Simulation summary

formula  space group  case  functional  remark  result
m-zirconia  -  Co in an interstitial position (Co$_\text{i}$)  HSE06  -  PL band width W(300 K) for hole capture by the +1 state 0.74 eV
CaBi2HfO6  R3  Cr on Hf's site  r2SCAN with HSE06 band edges  -  300 K emission peak width (FWHM) for capture of a CBM electron by the 0 charge state 0.69 eV
beta-magnesium molybdate  -  Cl replacing O (ClO), crystallographic position 8j, x/a = 0.14, y/b = 0.36, z/c = 0.61  r2SCAN with HSE06 band edges  -  PL band width W(300 K) for hole capture by the 0 state 0.65 eV
CsO12Se2Ta3  P-3m1  V(O) center, Wyckoff site 6i, x = 0.49, y = 0.51, z = 0.82  r2SCAN with HSE06 band edges  further charges may be stable  PL band width W(300 K) for hole capture by the 0 state 0.71 eV
HfTiO4  P-1  Nb on Ti's site  r2SCAN with HSE06 band edges  -  PL band width W(300 K) for hole capture by the 0 state 0.60 eV
double perovskite Sr$_{2}$YSbO$_{6}$  -  Mg replacing Y (MgY)  r2SCAN with HSE06 band edges  -  300 K emission peak width (FWHM) for capture of a CBM electron by the 0 charge state 0.68 eV
zinc blende indium phosphide  -  Ti replacing In (TiIn)  r2SCAN+rVV10 with HSE06 band edges  -  PL band width W(300 K) for hole capture by the 0 state 0.21 eV
CaSi(BO$_{3}$)$_{2}$  R-3  Li replacing Ca (LiCa)  r2SCAN with HSE06 band edges  further charges may be stable  300 K emission peak width (FWHM) for capture of a CBM electron by the 0 charge state 0.94 eV
IrPS  P213  Ir vacancy  r2SCAN with HSE06 band edges  further charges may be stable  PL band width W(300 K) for hole capture by the -1 state 0.23 eV
MgCd$_{2}$Te$_{3}$  Cc  vacant Cd site (VCd), Wyckoff site 4a, x = 0.0, y = 0.25, z = 0.5  r2SCAN+rVV10 with HSE06 band edges  further charges may be stable  300 K emission peak width (FWHM) for capture of a CBM electron by the -1 charge state 0.29 eV
Cu3P4S3Br3  Pnma  Te on Br's site, site 8d at 0.2 0.05 0.84  r2SCAN with HSE06 band edges  -  PL band width W(300 K) for hole capture by the -1 state 0.24 eV
Sr$_{2}$BN$_{2}$F  Pnma  C replacing N (CN), multiplicity 4, Wyckoff letter c, fractional position 0.15, 0.25, 0.93  r2SCAN with HSE06 band edges  -  300 K emission peak width (FWHM) for capture of a CBM electron by the 0 charge state 0.55 eV
Sr$_{5}$Ti$_{2}$N$_{6}$  C2/c  La replacing Sr (LaSr), frac. coords [0.16, 0.38, 0.72], Wyckoff symbol 8f  r2SCAN with HSE06 band edges  further charges may be stable  PL band width W(300 K) for hole capture by the 0 state 0.43 eV
y-yttrium disilicate  -  Zr replacing Y (ZrY)  r2SCAN with HSE06 band edges  further charges may be stable  PL band width W(300 K) for hole capture by the 0 state 0.71 eV
Ba$_{3}$MoO$_{6}$  C2/m  vacant O site (VO), 4i site at (0.3, 0, 0.2)  r2SCAN with HSE06 band edges  further charges may be stable; The perfect crystal gains by a distortion that a defect or a carrier set off in another calculation, so it is probably unstable at 0 K, and these numbers are for the undistorted form  PL band width W(300 K) for hole capture by the +1 state 0.59 eV
MgS2O7  P-1  O vacancy, site 2i at 0.22 0.52 0.86  r2SCAN with HSE06 band edges  From another starting structure this defect rearranged the whole cell, so a lower form exists, its energies are upper limits, and its levels may be wrong  PL band width W(300 K) for hole capture by the -1 state 0.86 eV